First-principles data

[hybrid DFT (HSE06)] ZnCoPdO4 (#74): computed Eg (direct) = 1.14 eV
[GW (G₀W₀@r2SCAN)] ordered Cd0.5Zn0.5S (#26): computed Eg (direct) = 2.88 eV, spectral weight of the quasiparticle peak at the VBM = 0.77, spectral weight of the quasiparticle peak at the CBM = 0.81, bandgap calculated with spin–orbit coupling (SOC) = 2.88 eV, computed direct gap Eg,dir with spin-orbit coupling included = 2.88 eV
[hybrid DFT (HSE06)] TlCr2V3S8 (#8): computed Eg (direct) = 1.80 eV, bandgap calculated with spin–orbit coupling (SOC) = 1.59 eV
[hybrid DFT (HSE06)] SrIn2PaCl8 (#47): computed Eg (direct) = 2.66 eV
[hybrid DFT (HSE06)] Ca3BN2I3 (#155): computed Eg (direct) = 4.74 eV, bandgap calculated with spin–orbit coupling (SOC) = 4.58 eV, computed direct gap Eg,dir with spin-orbit coupling included = 4.58 eV
[hybrid DFT (HSE06)] Si3Cl8 (F-43c): computed Eg (direct) = 5.90 eV, bandgap calculated with spin–orbit coupling (SOC) = 5.89 eV
[hybrid DFT (HSE06)] RbMgTiF6 (#74): computed Eg (direct) = 3.31 eV
[hybrid DFT (HSE06)] RbSrCl3 (Pm-3m): computed Eg (direct) = 6.22 eV, bandgap calculated with spin–orbit coupling (SOC) = 5.98 eV